Calculated properties

CH3N(CH2)CH2 adsorbed on the Al-terminated NiAl(100) surface; rev-vdW-DF2; net atoms-in-molecules (AIM) charge of the adsorbate: -1.55 e; Δφ on adsorption at 1.0 nm² per adsorbate: -0.56 eV; harmonic ν_max of the adsorbate: 3010 1/cm
cyclo[CH(SiH)CHCHCHCH]* on Si-terminated Mo5Si3(110); rev-vdW-DF2; net atoms-in-molecules (AIM) charge of the adsorbate: -1.06 e; Δφ on adsorption at 1.01 nm² per adsorbate: -0.55 eV; harmonic ν_max of the adsorbate: 3096 1/cm
Hf(CH3)2(NH3)Cp2 adsorbed on Hf/N-terminated HfN(100); rev-vdW-DF2 (remark: an adsorbate's ring lies on the surface, and has nearly left its metal); net atoms-in-molecules (AIM) charge of the adsorbate: -1.78 e; Δφ on adsorption at 1.54 nm² per adsorbate: -0.45 eV; harmonic ν_max of the adsorbate: 3430 1/cm
Sn(NMe2)4 adsorbed on a free monolayer of WS2, 0.72 intact molecules per nm²; r²SCAN+rVV10; net QTAIM charge of the adsorbate: 0.02 e; vacuum level shift upon adsorption: -0.39 eV
NO adsorbed at the bare (110) facet of GaAs, 0.74 intact molecules per nm²; r²SCAN+rVV10; net QTAIM charge of the adsorbate: -0.15 e; vacuum level shift upon adsorption: -0.06 eV; absolute value of the Hirshfeld magnetic moment on the adsorbate: 0.90 μ_B
Co(iPr-amd)2 adsorbed on Si-terminated CoSi2(111) precovered with 4.0 I per nm², 1.49 nm² cell, iPr-amd: N,N'-diisopropylacetamidinate; rev-vdW-DF2; net atoms-in-molecules (AIM) charge of the adsorbate: 0.19 e; change in work function due to adsorption: -0.70 eV; harmonic ν_max of the adsorbate: 3080 1/cm
cyclo[C(CH2CH3)(SiCl2)CHCHCHCH] on NiSi(010) with mixed Ni–Si termination (cell axes ordered b < a < c); rev-vdW-DF2; net atoms-in-molecules (AIM) charge of the adsorbate: -1.24 e; Δφ on adsorption at 1.73 nm² per adsorbate: -0.33 eV; harmonic ν_max of the adsorbate: 3078 1/cm
SiCl4 adsorbed on Si-terminated IrSi(011) (axes b < a < c) precovered with 10.2 P per nm², 1.57 nm² cell; rev-vdW-DF2; net atoms-in-molecules (AIM) charge of the adsorbate: -0.03 e; change in work function due to adsorption: -0.09 eV; harmonic ν_max of the adsorbate: 591 1/cm
SiH3CH3 adsorbed on Ru/Si-terminated CsCl-type RuSi(110) precovered with 2.1 tmm per nm², 0.97 nm² cell, tmm: trimethylenemethane; rev-vdW-DF2 (remark: it may split as it lands); net atoms-in-molecules (AIM) charge of the adsorbate: 0.06 e; change in work function due to adsorption: -0.29 eV; harmonic ν_max of the adsorbate: 3067 1/cm
RuCp2 adsorbed on AlN(0001), with three F for every four top Al atoms, 1.00 intact molecules per nm²; r²SCAN+rVV10 (remark: the slab has an unscreened polarization field; a bond of the surface opens); net QTAIM charge of the adsorbate: 0.10 e; vacuum level shift upon adsorption: -1.35 eV
CN/HfSi(210) adsorption system (Si-terminated surface, crystal axes chosen so that b < c < a); rev-vdW-DF2; net atoms-in-molecules (AIM) charge of the adsorbate: -1.53 e; Δφ on adsorption at 1.07 nm² per adsorbate: 0.17 eV; harmonic ν_max of the adsorbate: 1407 1/cm
adsorbed SiH3Cl on CoSi(100) (mixed Co/Si termination, PF3 precoverage 4.3 nm⁻²), slab area 1.17 × 10⁻¹⁴ cm² per cell; rev-vdW-DF2 (remark: it may split as it lands); net atoms-in-molecules (AIM) charge of the adsorbate: 0.02 e; change in work function due to adsorption: 0.17 eV; harmonic ν_max of the adsorbate: 2161 1/cm
Mo(CO)6 adsorbed at the bare (110) facet of In0.5Ga0.5As, 0.69 intact molecules per nm²; r²SCAN+rVV10 (remark: the alloy is an ordered stand-in); net QTAIM charge of the adsorbate: -0.07 e; vacuum level shift upon adsorption: -0.29 eV
MoO2(acac)2 adsorbed on Mo(110) precovered with 5.7 CH3 per nm², 1.75 nm² cell, acac: acetylacetonate; rev-vdW-DF2; net atoms-in-molecules (AIM) charge of the adsorbate: -2.63 e; change in work function due to adsorption: -0.09 eV; harmonic ν_max of the adsorbate: 3113 1/cm
Hf(NMe2)4 adsorbed on bare Ru(10-10), coverage 1.09 per nm², intact; r²SCAN+rVV10; net QTAIM charge of the adsorbate: 0.06 e; adsorbate-induced work function change: -1.58 eV
atomic Cl adsorbed on Si-terminated NiSi2(111) precovered with 7.8 O per nm², 1.15 nm² cell; rev-vdW-DF2 (remark: the surface itself rearranges; the layer rearranges into a lower form than its reference; an adsorbed state may be short-lived; the layer has a lower arrangement that the search missed; the search may have missed a lower arrangement of the layer; may include a further rebuilding of the surface); net atoms-in-molecules (AIM) charge of the adsorbate: -0.68 e; change in work function due to adsorption: 0.03 eV; harmonic ν_max of the adsorbate: 332 1/cm
SiH3SiH2SiH2 adsorbed on Si/Ti-terminated Ti5Si3(0001); rev-vdW-DF2 (remark: the program warned about an electronic state; an adsorbate has partly split; some starts fell apart, so it may be short-lived); net atoms-in-molecules (AIM) charge of the adsorbate: -1.39 e; Δφ on adsorption at 1.44 nm² per adsorbate: 0.23 eV; harmonic ν_max of the adsorbate: 2096 1/cm
Ni(CH3NC(CH3)NCH2)(Me-amd) adsorbed on Ni(111), Me-amd: N,N'-dimethylacetamidinate; rev-vdW-DF2; net atoms-in-molecules (AIM) charge of the adsorbate: -0.61 e; Δφ on adsorption at 1.32 nm² per adsorbate: -1.55 eV; harmonic ν_max of the adsorbate: 3037 1/cm
CH2C(O)O adsorbate on Rh(100); rev-vdW-DF2; net atoms-in-molecules (AIM) charge of the adsorbate: -0.77 e; Δφ on adsorption at 1.16 nm² per adsorbate: -0.06 eV; harmonic ν_max of the adsorbate: 3097 1/cm
atomic fluorine adsorbed on the Al-terminated (110) surface of Al3Ta with 2.9 preadsorbed C2H5 per nm², slab area 1.4 × 10⁻¹⁴ cm² per cell; rev-vdW-DF2; net atoms-in-molecules (AIM) charge of the adsorbate: -0.99 e; change in work function due to adsorption: 0.05 eV; harmonic ν_max of the adsorbate: 356 1/cm
aniline adsorbed on β-Si3N4(10-10) with 4.5 NH2 and 4.5 NH per nm², 0.76 intact molecules per nm²; r²SCAN+rVV10; net QTAIM charge of the adsorbate: 0.01 e; vacuum level shift upon adsorption: -0.05 eV
H2 on hydroxylated monoclinic HfO2(001) with 7.6 bridging OH per nm², 0.95 intact molecules per nm²; r²SCAN+rVV10; net QTAIM charge of the adsorbate: 0.00 e; vacuum level shift upon adsorption: -0.05 eV
BHOC(CF3)(CHC(CF3)(O)) adsorbed on the Ir(100) surface; rev-vdW-DF2; net atoms-in-molecules (AIM) charge of the adsorbate: -0.46 e; Δφ on adsorption at 1.86 nm² per adsorbate: 0.16 eV; harmonic ν_max of the adsorbate: 3062 1/cm
XeF2/α-cristobalite SiO2(101) with 4.9 F nm⁻², 0.61 intact molecules per nm²; r²SCAN+rVV10; net QTAIM charge of the adsorbate: 0.01 e; vacuum level shift upon adsorption: -0.08 eV